| formula | symmetry | functional | result |
|---|---|---|---|
| PdCuTlF5 | Imma, orthorhombic | r2SCAN+U | mean Bader basin volume (Tl) 30.1 Å³; mean Bader basin volume (Cu) 8.7 Å³; mean Bader basin volume (Pd) 16.8 Å³; mean Bader basin volume (F) 13.6 Å³ |
| InTi3 | Pm-3m, cubic | r2SCAN meta-GGA | mean Bader basin volume (Ti) 15.4 Å³; mean Bader basin volume (In) 28.4 Å³ |
| SnAgPr | P6_3mc, hexagonal | r2SCAN meta-GGA | mean Bader basin volume (Pr) 22.4 Å³; mean Bader basin volume (Ag) 24.4 Å³; mean Bader basin volume (Sn) 30.7 Å³ |
| AlCrHf | Amm2, orthorhombic | r2SCAN meta-GGA | mean Bader basin volume (Hf) 16.9 Å³; mean Bader basin volume (Cr) 16.9 Å³; mean Bader basin volume (Al) 17.0 Å³ |